## reaction of adsorbed cyclo[CCCCHCH(O)CH] with adsorbed O to adsorbed cyclo[CCCCCH(O)CH] and OH on Mo(110)
rev-vdW-DF2 results
remark: this method missed its lab check
E_act vs. separately adsorbed reactants: 1.71 eV

## Langmuir–Hinshelwood step RuOF₄* + BH₂* → RuOF₃* + BH₂F* on Ru(0001)
optB88-vdW//rev-vdW-DF2 results
remark: the same calculation in rev-vdW-DF2 missed its lab check
E_act vs. separately adsorbed reactants: 0.59 eV